{"compound": "RbCrS2O8", "space_group": "P-3", "method": "r2SCAN meta-GGA", "volume [Å³ per atom]": 13.8}
{"compound": "GeSi5", "space_group": "P3m1", "system": "under uniaxial strain of +2.4% in the [11-20] direction, other dimensions fixed", "method": "r2SCAN meta-GGA", "calculated band gap [eV]": 0.25}
{"compound": "Fe2Co9Pd", "space_group": "P3m1", "system": "+2% uniaxial strain along [0001], other dimensions held", "method": "r2SCAN meta-GGA", "magnetic moment [μB per atom]": 1.78}
{"compound": "Y4SeTe5", "space_group": "C2/m", "system": "ε_biax = -2.4% in the (010) plane", "method": "MACE-MPA-0 (machine-learned potential)", "volume [Å³ per atom]": 33.3}
{"compound": "ScFe2CoC", "space_group": "P4/mmm", "method": "SevenNet-l3i5 (machine-learned potential)", "remark": "doubtful: the cell is unstable against strain in DFT", "bulk modulus [GPa]": 223}
{"compound": "C12H8N4O2", "space_group": "C2/m", "method": "HSE06+D3(BJ)", "calculated band gap [eV]": 2.15}
{"compound": "LaMnCoP2", "space_group": "F222", "method": "MACE-MPA-0 (machine-learned potential)", "formation energy [eV per atom]": -1.01}
{"compound": "ScHfIrCo", "space_group": "F-43m", "system": "+2% biaxial strain in (110), no Poisson relaxation", "method": "DFT (PBEsol)", "density of states within about 0.2 eV of the Fermi level [states/eV per atom]": 0.577, "mean Fermi velocity [10⁵ m/s]": 3.655, "spin polarisation near the Fermi level [%]": 14.63, "largest spin moment on one atom [μB]": 1.006, "magnetocrystalline anisotropy (positive for an easy axis) [meV/atom]": 0.013, "magnetocrystalline anisotropy per volume (positive for an easy axis) [MJ/m³]": 0.123}
{"compound": "Fe3Pd3Ni2", "space_group": "Pmmm", "method": "SevenNet-0 (machine-learned potential)", "bulk modulus [GPa]": 116}
{"compound": "Ba2SrI6", "space_group": "P-62m", "method": "DFT (PBEsol)", "elastic constant C13 [GPa]": 19.65, "elastic constant C33 [GPa]": 34.27, "elastic constant C44 [GPa]": 15.74, "Poisson's ratio (Hill average)": 0.308, "longitudinal speed of sound in a polycrystal [km/s]": 2.814, "transverse speed of sound in a polycrystal [km/s]": 1.483}
{"compound": "Mg5RhZn", "space_group": "P4/mmm", "method": "r2SCAN meta-GGA", "formation energy [eV per atom]": -0.17}
{"compound": "MnCo2Pd9", "space_group": "P4/mmm", "method": "DFT (PBEsol)", "volume [Å³ per atom]": 13.9}